crystal & symmetry & case & method & calculated band gap [eV] \\
\hline
PtCuAl & P3m1 & on the lattice of NiCuAl & DFT-PBEsol & 0.00 \\
Ga1 In1 S2 & No. 187 & biaxially strained by +4.5% in the (0001) plane & GW (G0W0 from PBE) & 0.92 \\